When MgTe2 in Pnnm is calculated with r2SCAN+rVV10, the shortest Te–Te bond length is 2.76 Å and the Mg–Te nearest-neighbor distance is 2.92 Å. When Tl2Cu(SO4)2·6H2O in P2_1/c is calculated with HSE06, the calculated band-gap energy is 4.33 eV. We ran r2SCAN+U on MgNiO2 in I41/amd and found that its stiffness coefficient c11 is 356 GPa, its stiffness coefficient c12 is 102 GPa, its stiffness coefficient c13 is 108 GPa, its stiffness coefficient c33 is 352 GPa, its stiffness coefficient c44 is 122 GPa and its stiffness coefficient c66 is 120 GPa. When HfNb2N in P4/nmm is calculated with r²SCAN, the calculated energy gap including spin-orbit interaction is 0.00 eV.